Simulation summary

## Ru(0001) with hcp-site O at one-quarter-monolayer coverage in a (2×2) arrangement, band of the antisymmetric C-H stretch of CH3 bonded to N (mixed with the C-H stretch of CH3 bonded to N; the 3rd highest in wavenumber of 3 such; 2 modes per cell) at the reacting site after the step Hf(NMe2)4 → Hf(NMe2)3* + NMe2*, computational cell 1.0 nm² in area
r2SCAN+rVV10 results
remark: not checked against measurements; the product may have lower forms
surface-normal component of the infrared intensity per cell: 5.8 km/mol

## Si(110) covered with hydrogen except at the reacting site, band of the Si-H stretch of SiH3 bonded to Si (the lower in wavenumber of 2 such; 2 modes per cell) at the reacting site after the step SiH3CH3(g) → SiH3* + CH3* (at two bonded surface atoms (bare Si and bare Si)), computational cell 1.3 nm² in area
rev-vdW-DF2 results
remark: not checked against measurements; the product may have lower forms
surface-normal component of the infrared intensity per cell: 27 km/mol

## hydroxylated monoclinic HfO2(-111) slab carrying 2.3 bridging and 2.3 terminal OH groups per square nanometer, band of the skeletal bend at Mo bonded to three Cl and three O (mixed with the skeletal bend at Hf bonded to Cl and six O; one mode per cell) at the reacting site after the step O-H* + MoOCl4 → O-MoOCl3* + HCl, computational cell 1.3 nm² in area
r2SCAN+rVV10 results
remark: not checked against measurements; other bonds also changed, which the equation doesn't show; the product may have lower forms
surface-normal component of the infrared intensity per cell: 0.3 km/mol

## low-cristobalite SiO2(101) (single-silanol coverage: 4.9 nm⁻²), band of the Zr-O stretch of OH bonded to Zr (mixed with the bend of OH bonded to Zr; 2 modes per cell) at the reacting site before the step Zr-O-H* + HfCl4 → Zr-O-HfCl3* + HCl (earlier: ZrCl4 binds at O-H and loses Cl as HCl, then H2O replaces the grafted group's Cl with OH, releasing HCl (three times)), computational cell 1.6 nm² in area
PBEsol results
remark: not checked against measurements; less sure, as it couples to atoms that were held
surface-normal component of the infrared intensity per cell: 13 km/mol

## a-InGaZnO4 (6.9 OH/nm²), band of the symmetric Si-C stretch of CH3 bonded to Si (one mode per cell) at the reacting site after the step O-H* + SiMe3(NMe2) → O-SiMe3* + HNMe2, computational cell 1.2 nm² in area
PBEsol results
remark: not checked against measurements; one small patch, and a learned potential made the glass; the product may have lower forms
surface-normal component of the infrared intensity per cell: 0.6 km/mol

## β-Si3N4(0001) with 6.0 NH2 and 6.0 NH per nm², band of the rock of NH2 bonded to Si (3 modes per cell) at the reacting site before the step N-H* + Si(nPr)Cl3 → N-Si(nPr)Cl2* + HCl, 1.5 nm² cell
PBEsol results
remark: not checked against measurements
surface-normal component of the infrared intensity per cell: 1.9 km/mol

## (2×1)-reconstructed Ge(100) surface with each dimer capped by one OH and one H and all OH on the same side of the row, band of the torsion of CH3 bonded to C (mixed with the skeletal bend at N bonded to two C and Hf; skeletal bend at Hf bonded to three N and O; one mode per cell) at the reacting site after the step O-H* + Hf(NEtMe)4 → O-Hf(NEtMe)3* + HNEtMe, computational cell 1.3 nm² in area
r2SCAN+rVV10 results
remark: not checked against measurements; the product may have lower forms
surface-normal component of the infrared intensity per cell: 3.7 km/mol

## clean Ta(110) surface, band of the skeletal bend at CH bonded to two C and two Ta (mixed with the skeletal bend at Ta bonded to two C and 10 Ta; the higher in wavenumber of 2 such; one mode per cell) at the reacting site after the step RuCp2 → Ru(C5H5)* + C5H5*, computational cell 1.2 nm² in area
r2SCAN+rVV10 results
remark: not checked against measurements; the product may have lower forms
surface-normal component of the infrared intensity per cell: 0.0 km/mol